DFT results

[r2SCAN meta-GGA] Mg diffusion along the Σ5 (310)[001] symmetric tilt grain boundary in bcc Mo (remark: this method missed its lab check): energy of the segregated solute minus that at its most stable site in bulk Mo = -0.23 eV
[RPBE ΔSCF on r2SCAN+rVV10 geometries] O-precovered Ru(0001) (0.25 ML, hcp sites, 2×2), C atom (bonded to H and 2 C, and to Ru of the surface; C-C 1.45 to 1.53 Å, C-surface Ru 2.18 Å; one of 2 alike) of intact adsorbed CpH, coverage 0.99 per nm² (remark: its lab check passed, but had no case like this; a bond of the surface opens): binding energy of the C 1s photoemission line (zero at the Fermi level, calibrated using one measured line) = 283.56 eV
[HISS] N on O's site in amorphous In-Ga-Zn oxide (In:Ga:Zn = 1:1:4), at an O site originally bonded to Ga at 1.83 Å, Zn at 1.98 Å, In at 2.05 Å (remark: a learned potential made the glass; not checked against measurements, and a related check on crystals missed; a single hole may be bound too weakly; one site in one model; includes a lasting rearrangement of the glass): donor ionization energy (1+/0) = 0.70 eV, ε(1+/0) − Ev = 2.44 eV
[r2SCAN+rVV10] O3 adsorbed on bare Re(0001), coverage 0.95 per nm², intact (remark: at best metastable, as a reacted form is lower in r2SCAN+rVV10): Q_Bader(adsorbate), net = -1.00 e, ΔΦ = 0.22 eV
[HSE06 + transition-state theory with r2SCAN prefactors] amorphous indium gallium zinc oxide (In:Ga:Zn = 1:2:1 in atomic ratio) with interstitial hydrogen, 171-atom sample no. 6 (remark: a learned potential made the glass; the activation energy is too high, to judge by measurements): log10 D (cm²/s) at 100 °C, q = +1 = -13.9, log10 D (cm²/s) at 200 °C, q = +1 = -11.5, log10 D (cm²/s) at 300 °C, q = +1 = -9.9, log10 D (cm²/s) at 400 °C, q = +1 = -8.8
[r2SCAN meta-GGA] 4H-SiC (P63mc), nitrogen–vacancy complex (N_{C}–V_{C}), on the hexagonal site of C and the quasi-cubic site of C, net spin 0 μB at charge +1 and 1 μB at charge 0, in a metastable form at charge 0 (remark: such values missed their lab check): PL FWHM (0 K, hole capture, initial charge 0) = 0.37 eV
[r2SCAN+rVV10] a single Zn adatom on monolayer 1T-PtSe2 (remark: this method missed its lab check on metal adatoms): adsorption energy relative to the free atom (negative = bound) = -0.335 eV
[RPBE//r2SCAN+rVV10] OH-covered amorphous SiO2 (4.1 nm⁻²), etch step (*O)2SiF(OH) + HCl(g) → (*O)2SiClF + H2O(g) (HCl replacing OH), at a site where one Si atom starts bonded to F at 1.59, O at 1.59, O at 1.61, O at 1.63 Å, 1.45 nm² cell (remark: not checked against measurements; one patch of a glass that a learned potential made; one site of one small amorphous model; the reference surface relaxed to a lower form; the surface is metastable, as it has a lower form): pre-reaction adsorption energy, negative for a bound state = -0.15 eV
[optB88-vdW//rev-vdW-DF2] BH2 on Rh(211) precovered with C5HF6O2 (hfac) at 1.7 per nm², 1.78 nm² cell, hfac: hexafluoroacetylacetonate (remark: the same calculation in rev-vdW-DF2 missed its lab check on clean surfaces; the layer has a lower arrangement that the search missed; the search may have missed a lower arrangement of the layer; the clean surface's cell may differ in width): change in adsorbate binding energy from the clean surface (positive = weakened, negative = strengthened) = 0.08 eV
[RPBE on r2SCAN geometries] TiB2 (P6/mmm), Sn in solid solution, rich limits set by the pure elements or spontaneous vacancies, ignoring other compounds (remark: not checked against measurements; may not be converged with the cell's size; this route is in doubt): Q_int (equilibrium, Ti-rich, from the most stable site) = 9.69 eV, Q_int (equilibrium, B-rich, from the most stable site) = 12.47 eV
[r2SCAN ΔSCF on r2SCAN+rVV10 geometries] hydroxylated monoclinic ZrO2(-111), with 4.5 bridging OH per nm², C atom (bonded to 3 H and C; one of 3 alike) of intact adsorbed (3-aminopropyl)triethoxysilane, coverage 0.75 per nm² (remark: its lab check passed, but had no case like this; a bond of the surface opens): C 1s core ionization energy (relative to the vacuum level of the surface with no adsorbate, calibrated using one experimental peak) = 290.00 eV
[ωB97M-V//ωB97X-D3(BJ)] gas-phase dissociative ionization e⁻ + AsMe2(NEtMe) → AsMe2⁺ + NEtMe + 2 e⁻ (remark: not checked against measurements): thermodynamic threshold (T = 0 K) = 10.14 eV
[ωB97X-D3(BJ)] ligand-exchange reaction InCl3 + Al(N(CH3)2)3 → In(N(CH3)2)Cl2 + Al(N(CH3)2)2Cl in the gas phase: first reactant's reacting In–Cl bond length = 2.28 angstrom, Mayer bond order of the reacting In-Cl bond in the first reactant = 1.06, In partial charge in the first reactant (Hirshfeld scheme) = 0.67 e, Al–N bond length (reacting bond, second reactant) = 1.78 angstrom, BO_Mayer(Al–N) of the reacting bond in reactant 2 = 1.11, Hirshfeld atomic charge q(Al) in the second reactant = 0.58 e
[detailed balance with unit sticking on rev-vdW-DF2] Al(N(CH3)2)2(hfac) adsorbed on Al/Cu-terminated η2-CuAl(001) (axes b < c < a), hfac: hexafluoroacetylacetonate (remark: this method missed its lab check on binding energies): desorption rate constant at 200 °C, log10(k/s⁻¹) = -18.3, desorption rate constant at 300 °C, log10(k/s⁻¹) = -11.3, desorption rate constant at 400 °C, log10(k/s⁻¹) = -6.5
[r2SCAN+rVV10] glassy Hf2Si2O5N2, reaction Si-O + HBr → Si-Br + H-O of one molecule with one Si-O bond, at one 1.61 Å bond picked for a low transition state, with the attacked Si bonded to 3 O and 1 N, and the leaving O to 2 Si at an angle of 176° to the bond (remark: not checked against measurements; a learned potential made the glass; other bonds change too; the search is unsure in glasses with a metal): reactant complex energy with respect to the isolated molecule and the empty glass = 0.52 eV
[r2SCAN ΔSCF on r2SCAN+rVV10 geometries] clean Cu(111) surface, N atom (bonded to 2 C and Zr, and to Cu of the surface; one of 2 alike) of intact adsorbed Zr(NEtMe)4, coverage 0.67 per nm² (remark: not checked against measurements): core-level N 1s binding-energy shift (relative to N bonded to 2 C and Zr in gaseous Zr(NEtMe)4, after adding the adsorbate-free surface's work function) = 0.25 eV, initial-state part of the N 1s shift (relative to N bonded to 2 C and Zr in gaseous Zr(NEtMe)4, after adding the adsorbate-free surface's work function) = 2.32 eV, final-state (screening) part of the N 1s shift (relative to N bonded to 2 C and Zr in gaseous Zr(NEtMe)4, after adding the adsorbate-free surface's work function) = -2.07 eV